First-principles data

Within DD-PBE0 on HSE06 geometries, the (V(N) + O(N)) complex in β-Si₃N₄ (charge -1, spin 1/2, on the N site with 3 Si at a mean 1.73 Å and the N site with 3 Si at a mean 1.74 Å, about Cs symmetry, nucleus: N with 3 Si at 1.72 to 1.90 Å, 1.9 Å from the atom with the most spin, mean of 2 alike) is found to have an isotropic hyperfine parameter A_iso of ¹⁴N of 4.05 MHz, a dipolar hyperfine coupling T of ¹⁴N (A∥ = A_iso + 2T) of 1.81 MHz, a ¹⁴N quadrupole coupling constant e²qQ/h of -2.31 MHz and an integrated spin magnetization in the atom's Voronoi volume of 0.042 electrons.